Simulation summary

Q: What does r2SCAN and r2SCAN+rVV10 give for monoclinic In₂ZnTe₂Se₂ in C2, No. 5 (remark: signs depend on the cell's orientation)?
A: The electrons' part of the Pockels coefficient (r12) is -5.00 pm/V, the electrons' part of the Pockels coefficient (r61) is -5.54 pm/V, the electrons' part of the Pockels coefficient (r43) is 3.37 pm/V, the electrons' part of the Pockels coefficient (r32) is 3.35 pm/V, the electrons' part of the Pockels coefficient (r22) is -0.48 pm/V and the electrons' part of the Pockels coefficient (r41) is 0.13 pm/V.

Task: estimate the r2SCAN and r2SCAN+rVV10 result for orthorhombic SiSeS in Ima2, No. 46 (remark: signs depend on the cell's orientation).
Answer: electrons' part of the Pockels coefficient (r33) 0.81 pm/V, electrons' part of the Pockels coefficient (r23) 0.19 pm/V, electrons' part of the Pockels coefficient (r42) 0.18 pm/V, electrons' part of the Pockels coefficient (r13) 0.07 pm/V and electrons' part of the Pockels coefficient (r51) 0.10 pm/V